Computed values

r2SCAN+rVV10 run on Tl3PO4 (thallium(I) phosphate) in P-3, No. 147 finished: formation energy = -1.69 eV per atom
r²SCAN run on Np2 S6 Tl1 in Immm, No. 71 finished: formation energy = -1.37 eV per atom
r²SCAN run on B1 In1 O2 in R-3m, No. 166 finished: formation energy = -1.99 eV per atom
HSE06+D3 run on Cd2 Cl6 Hf1 in P-1, No. 2 finished: formation energy = -1.54 eV per atom
r²SCAN run on ordered Li3InAs0.25P1.75 in C2, No. 5 finished: formation energy = -0.72 eV per atom
r²SCAN run on tysonite lanthanum fluoride in P-3c1, No. 165 finished: formation energy = -4.51 eV per atom; vs experiment: formation enthalpy = -1700 kJ/mol, or -4.405 eV/atom (hexagonal, 298 K)
r2SCAN+rVV10 run on ZnSb2 in Pna21 finished: formation energy = -0.04 eV per atom
r2SCAN+rVV10 run on Al2 Cd1 Te4 in I-42m, No. 121 finished: formation energy = -0.54 eV per atom
r2SCAN+rVV10 run on Au1 Cs1 O2 in Cmcm, No. 63 finished: formation energy = -0.88 eV per atom
GGA-PBE run on CaSiP in P-6m2 finished: formation energy = -0.42 eV per atom
r²SCAN run on KNb3Sb5 in P6/mmm finished: formation energy = -0.33 eV per atom
r2SCAN+rVV10 run on VO(PO4) (vanadyl phosphate) in P4/nmm, No. 129 finished: formation energy = -2.46 eV per atom; vs experiment: VO(PO4) (phase not stated): formation enthalpy = -1658.5 kJ/mol (298 K)
r2SCAN+rVV10 run on Li7 Se2 Tl1 in I4/mmm, No. 139 finished: formation energy = -0.92 eV per atom
GGA-PBE run on C1 Nb2 Ti1 in I4/mmm, No. 139 finished: formation energy = -0.23 eV per atom
r2SCAN+rVV10 run on Ag1 Br6 K2 P1 in R-3, No. 148 finished: formation energy = -0.99 eV per atom
r2SCAN+rVV10 run on In2 Li1 Pt1 in Fm-3m, No. 225 finished: formation energy = -0.59 eV per atom